Q: What does PBE0-D3(BJ) give for gaseous SiCl2(py) (py: pyridine)?
A: The d(Si-Cl), centre to ligand is 2.145 angstrom, the d(Si-N), centre to ligand is 2.015 angstrom, the intrinsic atomic orbital (IAO) charge of the central Si atom is 0.47 e and the central-atom Si charge from Bader charge analysis is 1.53 e.

Q: What does PBE0-D3(BJ) give for gaseous SiCl2(NH2)2?
A: The d(Si-Cl), centre to ligand is 2.057 angstrom, the d(Si-N), centre to ligand is 1.689 angstrom, the intrinsic atomic orbital (IAO) charge of the central Si atom is 1.37 e and the central-atom Si charge from Bader charge analysis is 3.08 e.

Task: estimate the ωB97X-D3(BJ) result for the gas-phase oxidative addition Rh(C2H4)(acac) + SiH2Cl2 → Rh(SiH2Cl)(C2H4)(acac)Cl (acac: acetylacetonate) (remark: the bond is only partly broken in the product).
Answer: product Si-Cl distance for the bond that was broken 2.51 angstrom, Mayer bond order (MBO) of the cleaved Si–Cl bond in the product 0.39, r(Rh–Si) for the bond formed in the product 2.28 angstrom, Mayer bond order of the new Rh-Si bond in the product 0.87, r(Rh–Cl) for the bond formed in the product 2.32 angstrom and Mayer bond order of the new Rh-Cl bond in the product 0.76

Q: What does ωB97X-D3(BJ) give for the pre-reactive complex in the gas-phase reaction of HfCl4 with SiH(NH2)3 to give HfHCl3 and SiCl(NH2)3 (singlet; second reactant: a molecular model of a hydride on nitride; surface modeled: silicon nitride)?
A: The Si–Cl distance (bond formed in the reaction) is 3.29 angstrom and the Mayer bond order for the silicon–chlorine bond established in the course of the reaction is 0.04.

Task: estimate the ωB97X-D3(BJ) result for an intermediate of the gas-phase oxidative addition Rh(acac)(CO) + SiH2Cl2 → Rh(SiH2Cl)(acac)Cl(CO) (singlet, with both the old and the new bonds; acac: acetylacetonate).
Answer: r_Si–Cl (bond cleaved in the reaction) 2.12 angstrom, Mayer bond order (MBO) of the Si–Cl bond cleaved during the reaction 0.90, Rh–Si distance (bond formed in the reaction) 2.62 angstrom, Mayer bond order for the rhodium–silicon bond established in the course of the reaction 0.43, Rh–Cl distance (bond formed in the reaction) 2.37 angstrom and Mayer bond order for the rhodium–chlorine bond established in the course of the reaction 0.53

Q: What does ωB97X-D3(BJ) give for the transition state of the gas-phase ligand exchange HfCl4 + SiH(CH3)3 → HfHCl3 + SiCl(CH3)3 (singlet path)?
A: The r_Si–Cl (forming bond) is 2.38 angstrom and the MBO(Si···Cl) for the bond being formed is 0.60.

Task: estimate the ωB97X-D3(BJ) result for the transition state of the gas-phase ligand exchange SiCl4 + AlH(CH3)2 → SiHCl3 + Al(CH3)2Cl (singlet path, step 2 of 2).
Answer: r_Si–Cl (bond cleaved in the reaction) 2.36 angstrom, Mayer bond order (MBO) of the Si–Cl bond cleaved during the reaction 0.63, r_Al–H (bond cleaved in the reaction) 1.74 angstrom, Mayer bond order (MBO) of the Al–H bond cleaved during the reaction 0.33, Si–H distance (bond formed in the reaction) 1.57 angstrom and Mayer bond order for the silicon–hydrogen bond established in the course of the reaction 0.61

Task: estimate the B3LYP-D4/C-PCM result for the third intermediate in the aqueous cleavage of the Si-Cl bond of SiCl3-Cl by water (helped by HF) (3 further explicit waters, etchant at 1 mol/L, associative path; at this point: adduct).
Answer: internuclear distance of the scissile Si–Cl bond to the leaving group 2.222 angstrom, d(Si–O) of the new bond 1.665 angstrom and angle subtended at the central atom by the added group and the leaving group 90 degrees

Q: What does ωB97X-D3(BJ) give for the gas-phase oxidative addition RhCl(PF3)2 + SiH2Cl2 → Rh(SiH2Cl)Cl2(PF3)2 (remark: a species has a lower, rearranged form)?
A: The product Si-Cl distance for the bond that was broken is 2.57 angstrom, the Mayer bond order (MBO) of the cleaved Si–Cl bond in the product is 0.34, the r(Rh–Si) for the bond formed in the product is 2.32 angstrom, the Mayer bond order of the new Rh-Si bond in the product is 0.83, the r(Rh–Cl) for the bond formed in the product is 2.32 angstrom and the Mayer bond order of the new Rh-Cl bond in the product is 0.80.

Q: What does ωB97X-D3(BJ) give for gaseous SiCl(NH2)3 (name: triaminochlorosilane)?
A: The Si–Cl interatomic distance is 2.073 angstrom, the center-to-ligand Si-N separation is 1.699 angstrom, the Cl-Si-N bond angle (min.) is 103 degrees, the largest angle subtended at Si by Cl and N is 118 degrees, the smallest ∠(N–Si–N) is 106 degrees and the maximum N-Si-N angle is 123 degrees.

Task: estimate the ωB97X-D3(BJ) result for the gas-phase insertion transition state [SiHCl3···SiH2]‡ leading to SiH2ClSiHCl2 (on the singlet surface).
Answer: length of the Si-Cl bond being cleaved 2.14 angstrom, breaking-bond Si-Cl MBO 0.88, Si···Si distance (forming bond) 2.68 angstrom, MBO(Si–Si) for the bond being formed 0.48, r_Si–Cl (forming bond) 2.40 angstrom and MBO(Si···Cl) for the bond being formed 0.53

Task: estimate the ωB97X-D3(BJ) result for the product complex of the gas-phase reaction SiCl3(CH2CH2CH3) + Si(NH2)4 → Si(NH2)3(NHSiCl2(CH2CH2CH3)) + HCl (singlet; second reactant: a molecular model of an amino group; surface modeled: silicon nitride).
Answer: r_Si–Cl (bond cleaved in the reaction) 4.94 angstrom, Mayer bond order (MBO) of the Si–Cl bond cleaved during the reaction 0.00, r_H–N (bond cleaved in the reaction) 2.89 angstrom, Mayer bond order (MBO) of the H–N bond cleaved during the reaction 0.00, Si–N distance (bond formed in the reaction) 1.70 angstrom and Mayer bond order for the silicon–nitrogen bond established in the course of the reaction 1.24

Q: What does ωB97X-D3(BJ) give for the transition state of the gas-phase ligand exchange RhCl(CO)2 + Si2H6 → RhH(CO)2 + SiH3SiH2Cl (singlet path, step 2 of 2)?
A: The Si–Cl distance (bond formed in the reaction) is 2.25 angstrom and the Mayer bond order for the silicon–chlorine bond established in the course of the reaction is 0.74.

Q: What does ωB97X-D3(BJ) give for the oxidative addition reaction W(CO)5 + SiH2Cl2 → W(SiH2Cl)Cl(CO)5 in the gas phase?
A: The product Si-Cl distance for the bond that was broken is 4.75 angstrom, the Mayer bond order (MBO) of the cleaved Si–Cl bond in the product is 0.04, the r(W–Si) for the bond formed in the product is 2.58 angstrom, the Mayer bond order of the new W-Si bond in the product is 0.70, the r(W–Cl) for the bond formed in the product is 2.47 angstrom and the Mayer bond order of the new W-Cl bond in the product is 0.86.

Task: estimate the ωB97X-D3(BJ) result for the reactant complex of the gas-phase reaction WCl5 + cyclo[OSiH2OSiH2] → W(OSiH2OSiH2Cl)Cl4 (doublet; second reactant: a molecular model of a siloxane ring of two Si; surface modeled: silica).
Answer: Si–Cl distance (bond formed in the reaction) 3.12 angstrom and Mayer bond order for the silicon–chlorine bond established in the course of the reaction 0.10

Q: What does ωB97X-D3(BJ) give for the reactant complex for MoCl5 + cyclo[OSiH2OSiH2] → Mo(OSiH2OSiH2Cl)Cl4 in the gas phase (doublet; second reactant: a molecular model of a siloxane ring of two Si; surface modeled: silica)?
A: The Si–Cl distance (bond formed in the reaction) is 3.08 angstrom and the Mayer bond order for the silicon–chlorine bond established in the course of the reaction is 0.08.

Q: What does ωB97X-D3(BJ) give for gaseous SiCl2 (name: silicon dichloride)?
A: The center-to-ligand Si-Cl separation is 2.071 angstrom and the Cl–Si–Cl angle is 101 degrees.

Task: estimate the ωB97X-D3(BJ) result for the SiCl3(CH2CH2CH3) + cyclo-(CH2SiH2CH2SiH2) → SiCl2(CH2CH2CH3)(CH2SiH2CH2SiH2Cl) transition state (gas phase) (singlet path; second reactant: a molecular model of a carbosilane ring of two Si; surface modeled: a low-k organosilicate).
Answer: r_Si–Cl (forming bond) 2.84 angstrom and MBO(Si···Cl) for the bond being formed 0.20

Q: What does ωB97X-D3(BJ) give for the transition state for the gas-phase ligand-exchange reaction ZrCl4 + Si2H6 → ZrHCl3 + SiH3SiH2Cl (on the singlet surface)?
A: The r_Si–Cl (forming bond) is 2.28 angstrom and the MBO(Si···Cl) for the bond being formed is 0.71.

Q: What does PBE0-D3(BJ) give for gaseous SiCl4(SMe2)?
A: The d(Si-Cl), centre to ligand is 2.027 angstrom, the d(Si-S), centre to ligand is 3.868 angstrom, the intrinsic atomic orbital (IAO) charge of the central Si atom is 1.13 e and the central-atom Si charge from Bader charge analysis is 2.96 e.

Q: What does B3LYP-D4/C-PCM give for the first transition state in the aqueous cleavage of the Si-Cl bond of SiCl3-Cl by HF (3 further explicit waters, etchant at 1 mol/L, associative path; at this point: Si-F forms and 2 H transfers)?
A: The internuclear distance of the scissile Si–Cl bond to the leaving group is 2.053 angstrom, the magnitude of the imaginary frequency ν‡ is 215 cm-1, the length of the partially formed Si-F bond is 2.384 angstrom and the bond angle between the attacking and departing groups is 80 degrees.

Task: estimate the B3LYP-D4/C-PCM result for the first transition state in the aqueous cleavage of the Si-Cl bond of Si(OSiH3)2(OH)-Cl (a cluster model of SiO2 with leftover Cl) by HF (3 further explicit waters, etchant at 1 mol/L, associative path; at this point: Si-F forms and 2 H transfers).
Answer: internuclear distance of the scissile Si–Cl bond to the leaving group 2.142 angstrom, magnitude of the imaginary frequency ν‡ 211 cm-1, length of the partially formed Si-F bond 2.228 angstrom and bond angle between the attacking and departing groups 176 degrees

Task: estimate the PBE0-D3(BJ) result for gaseous SiCl2(OH)2.
Answer: d(Si-Cl), centre to ligand 2.042 angstrom, d(Si-O), centre to ligand 1.614 angstrom, intrinsic atomic orbital (IAO) charge of the central Si atom 1.52 e and central-atom Si charge from Bader charge analysis 3.14 e

Q: What does B3LYP-D4/C-PCM give for the third transition state in the aqueous cleavage of the Si-Cl bond of SiCl2(OH)-Cl by acid hydrolysis with H3O⁺ (3 further explicit waters, etchant at 1 mol/L, associative path; at this point: Si-Cl breaks)?
A: The internuclear distance of the scissile Si–Cl bond to the leaving group is 2.612 angstrom and the magnitude of the imaginary frequency ν‡ is 120 cm-1.

Task: estimate the ωB97X-D3(BJ) result for the pre-reaction complex of the gas-phase ligand exchange SiHCl3 + AlI3 → SiHCl2I + AlClI2 (total electron spin 0).
Answer: r_Si–Cl (bond cleaved in the reaction) 2.10 angstrom, Mayer bond order (MBO) of the Si–Cl bond cleaved during the reaction 0.97, r_Al–I (bond cleaved in the reaction) 2.46 angstrom, Mayer bond order (MBO) of the Al–I bond cleaved during the reaction 1.18, Si–I distance (bond formed in the reaction) 3.85 angstrom and Mayer bond order for the silicon–iodine bond established in the course of the reaction 0.04

Task: estimate the PBE0-D3(BJ) result for gaseous SiCl2(C2H4).
Answer: d(Si-Cl), centre to ligand 2.032 angstrom, d(Si-C), centre to ligand 1.812 angstrom, intrinsic atomic orbital (IAO) charge of the central Si atom 1.11 e and central-atom Si charge from Bader charge analysis 2.80 e

Task: estimate the ωB97X-D3(BJ) result for the transition state of the gas-phase ligand exchange MoOCl4 + SiH3N(CH3)2 → MoO(N(CH3)2)Cl3 + SiH3Cl (on the singlet surface).
Answer: r_Si–Cl (forming bond) 2.27 angstrom and MBO(Si···Cl) for the bond being formed 0.72

Task: estimate the ωB97X-D3(BJ) result for the reactant-side complex (gas-phase oxidative addition, PtCl2(CO) + SiH2Cl2 → Pt(SiH2Cl)Cl3(CO)) (total electron spin 0).
Answer: r_Si–Cl (bond cleaved in the reaction) 2.13 angstrom, Mayer bond order (MBO) of the Si–Cl bond cleaved during the reaction 0.91, Pt–Si distance (bond formed in the reaction) 3.62 angstrom, Mayer bond order for the platinum–silicon bond established in the course of the reaction 0.00, Pt–Cl distance (bond formed in the reaction) 2.39 angstrom and Mayer bond order for the platinum–chlorine bond established in the course of the reaction 0.42

Task: estimate the B3LYP-D4/C-PCM result for the second transition state in the aqueous cleavage of the Si-Cl bond of SiH(SiH3)2-Cl (a cluster model of silicon after a halogen's etch) by water (helped by HF) (3 further explicit waters, etchant at 1 mol/L, associative path; at this point: Si-Cl breaks and 3 H transfers).
Answer: internuclear distance of the scissile Si–Cl bond to the leaving group 2.774 angstrom and magnitude of the imaginary frequency ν‡ 468 cm-1

Task: estimate the ωB97X-D3(BJ) result for the saddle point for the gas-phase SiH2Cl2 + (CH3)3CNH2 → SiH2ClNHC(CH3)3 + HCl protonolysis reaction (on the singlet surface).
Answer: length of the Si-Cl bond being cleaved 3.23 angstrom, breaking-bond Si-Cl MBO 0.13, length of the H-N bond being cleaved 1.21 angstrom, breaking-bond H-N MBO 0.51, r_Si–N (forming bond) 1.79 angstrom and MBO(Si···N) for the bond being formed 0.93

Q: What does ωB97X-D3(BJ) give for the gas-phase reaction SiCl(CH3)3 + cyclo[CH2SiH2CH2SiH2] → Si(CH3)3(CH2SiH2CH2SiH2Cl) (second reactant: a molecular model of a carbosilane ring of two Si; surface modeled: a low-k organosilicate)?
A: The product Si-Cl distance for the bond that was broken is 4.14 angstrom, the Mayer bond order (MBO) of the cleaved Si–Cl bond in the product is 0.00, the r(Si–C) for the bond formed in the product is 1.88 angstrom, the Mayer bond order of the new Si-C bond in the product is 1.02, the r(Si–Cl) for the bond formed in the product is 2.07 angstrom and the Mayer bond order of the new Si-Cl bond in the product is 1.09.

Task: estimate the ωB97X-D3(BJ) result for the oxidative addition reaction RhCl(CO)2 + SiH2Cl2 → Rh(SiH2Cl)Cl2(CO)2 in the gas phase.
Answer: product Si-Cl distance for the bond that was broken 2.60 angstrom, Mayer bond order (MBO) of the cleaved Si–Cl bond in the product 0.32, r(Rh–Si) for the bond formed in the product 2.34 angstrom, Mayer bond order of the new Rh-Si bond in the product 0.75, r(Rh–Cl) for the bond formed in the product 2.31 angstrom and Mayer bond order of the new Rh-Cl bond in the product 0.78